Task: estimate the HSE06 on r2SCAN+rVV10 geometries result for a free-standing (100) film of 6 cation layers cut from monoclinic (P21/c) ZrO2 (bare) (remark: not checked against measurements).
Answer: surface energy per unit area (mean of both faces) 1.6 J/m², excess energy over the monoclinic bulk crystal (space group P21/c) 468.0 meV per cation and absolute electrostatic potential energy difference between the vacuum regions on either side of the slab 0.00 eV

Task: estimate the r2SCAN+rVV10 result for an isolated slab with 5 metal-atom layers built from bulk P42/nmc Hf0.5Zr0.5O2 in the (101) orientation (indexed on a 3.6 × 3.6 × 5.2 Å cell, Hf and Zr in alternate planes, with 5 H2O taken up on each face per 45 Å² cell) (remark: this method missed its lab check).
Answer: surface energy per unit area (mean of both faces, relative to the crystal and free H2O at 0 K) -0.6 J/m² and E_ads per H2O on the clean slab (negative if exothermic) -1.164 eV

Task: estimate the r2SCAN on r2SCAN+rVV10 geometries result for a free-standing (-111) film of 3 cation layers cut from monoclinic (P21/c) HfO2 (bare) (remark: not checked against measurements).
Answer: surface energy per unit area (mean of both faces) 1.3 J/m², excess energy over the monoclinic bulk crystal (space group P21/c) 573.1 meV per cation and absolute electrostatic potential energy difference between the vacuum regions on either side of the slab 0.00 eV